Simulation summary

Au5Ba (space group P6/mmm, no. 191) / r2SCAN meta-GGA / phonon energy below which half of the resistivity at 77 K lies: 5.7 meV
IO3 (space group P-1, no. 2) / r2SCAN+rVV10 (remark: without LO-TO splitting) / highest zone-center phonon frequency: 908 cm-1
CrO3Ti (space group P1, no. 1) / r2SCAN+U (remark: without LO-TO splitting) / highest zone-center phonon frequency: 651 cm-1
Tb3FeAlS7 (space group P63) / r2SCAN meta-GGA / highest phonon frequency: 496 cm-1 / highest longitudinal phonon frequency at gamma: 495 cm-1 / mean phonon frequency: 207 cm-1 / Debye temperature of the mean phonon frequency: 396 K / widest phonon gap: 69 cm-1 / zero point energy: 38.4 meV/atom
Cu2O2STeY2 (space group P4mm, no. 99) / r2SCAN meta-GGA / isochoric specific heat at 298 K: 0.357 J/(g K)
Ag2Ga2Te3Se (space group C2), electrons / HSE06 + spin-orbit coupling / highest power factor over relaxation time (300 K): 1.2 ×10¹⁰ W/(m K² s) / highest power factor over relaxation time (600 K): 3.8 ×10¹⁰ W/(m K² s) / highest power factor over relaxation time (900 K): 11 ×10¹⁰ W/(m K² s)
AlB2-type B2Cr (space group P6/mmm, no. 191) / r2SCAN meta-GGA / highest phonon frequency: 949 cm-1 / mean phonon frequency: 517 cm-1 / Debye temperature of the mean phonon frequency: 993 K / widest phonon gap: 45 cm-1 / zero point energy: 96.2 meV/atom / isochoric specific heat at 298 K: 0.628 J/(g K); vs experiment: Debye temperature = 570 K (calorimetric, low temperature, acoustic modes only convention, low-temperature heat capacity)
GaNO2Zn2 (space group Cmc2_1, no. 36), at a temperature of 300 K / r2SCAN meta-GGA / cubic forces at classical thermal displacements percent of harmonic: 18 / four phonon percent of heat carrying phonons scattering: 8 / tunnelling percent of conductivity: 1
demicheleite-(I) (BiIS) / r2SCAN+rVV10 / nearest neighbours (Bi–S): 2.60 Å / nearest neighbours (Bi–I): 3.21 Å
O6Pt2Sr3 (space group C2/c, no. 15) / r2SCAN meta-GGA / rms displacement along one axis at 298 K (Sr): 0.081 Å / rms displacement along one axis at 298 K (Pt): 0.063 Å / rms displacement along one axis at 298 K (O): 0.085 Å
BiSe3Y (space group P2_1/m, no. 11), at a temperature of 600 K / r2SCAN+rVV10 / median free path (heat carriers): 16 nm / median speed (heat carriers): 1.5 km/s / median lifetime (heat carriers): 10 ps
Na2AgAs (space group Cmcm), holes / HSE06 + spin-orbit coupling / Seebeck coefficient at 600 K (doping 1e+18 per cm³): 637 μV/K / Seebeck coefficient at 600 K (doping 1e+19 per cm³): 441 μV/K / Seebeck coefficient at 600 K (doping 1e+20 per cm³): 257 μV/K / Seebeck coefficient at 600 K (doping 1e+21 per cm³): 109 μV/K
BaOSb2Sr3 (space group I4mm, no. 107), at a temperature of 300 K / r2SCAN+rVV10 / cubic forces at classical thermal displacements percent of harmonic: 17 / four phonon percent of heat carrying phonons scattering: 10 / tunnelling percent of conductivity: 3
Ni2O6ScTa (space group R3, no. 146) / r2SCAN+U / rms displacement at 298 K (Ni, c): 0.069 Å / rms displacement at 298 K (Ni, perpendicular to c): 0.066 Å / rms displacement at 298 K (Sc, c): 0.066 Å / rms displacement at 298 K (Sc, perpendicular to c): 0.064 Å / rms displacement at 298 K (Ta, c): 0.057 Å / rms displacement at 298 K (Ta, perpendicular to c): 0.056 Å
AgAuCl4 (space group C2/c) / HSE06 + spin-orbit coupling / undoped conductivity over relaxation time (best conducting, 900 K): 0.00011 ×10¹⁸ per Ω m s / undoped conductivity over relaxation time (second, 900 K): 9.2e-05 ×10¹⁸ per Ω m s / undoped conductivity over relaxation time (third, 900 K): 4.5e-05 ×10¹⁸ per Ω m s
Sr3MnAs3 (space group Pnma), at 600 K / r2SCAN+rVV10 / median free path (heat carriers): 6.3 nm / median speed (heat carriers): 1.9 km/s / median lifetime (heat carriers): 3.5 ps